Compound, Symmetry, Functional, Calculated absorption onset relative to the band gap [eV], Direct absorption edge (α = 10 μm⁻¹) [eV], Direct absorption coefficient at 589 nm [per μm], Limiting efficiency of a 0.5-micrometre-thick solar cell based on the direct absorption spectrum [%]
BiCuO8W2, "P-1, no. 2", r2SCAN shifted to the HSE06 gap+SOC, 0.10, 2.46, 1.7, 21.1